DFT results

formula; symmetry; functional; electronic density of states near the Fermi level (within about 0.2 eV) [states/eV per atom]; average Fermi velocity [10⁵ m/s]
Sc₂RuPd; P4/mmm; optB88-vdW; 0.331; 4.746